{"compound": "amorphous In-Ga-Zn oxide (In:Ga:Zn = 1:3:2)", "system": "H atom (of a hydroxyl; nearest O at 0.987 and 1.90 Å; its O has Zn at 2.08 Å (which has 4 O), Zn at 2.08 Å (4 O), In at 2.17 Å (6 O)) at interstitial H (charge +1; as a hydroxyl; nearest metals Zn at 2.5 Å, Zn at 2.5 Å, In at 2.6 Å, In at 2.7 Å and In at 2.8 Å)", "method": "r²SCAN", "remark": "such values missed their lab check, which had only other elements; a learned potential made the glass", "²H NMR quadrupolar coupling parameter C_Q [MHz]": 0.229, "asymmetry parameter η of the electric field gradient tensor": 0.02}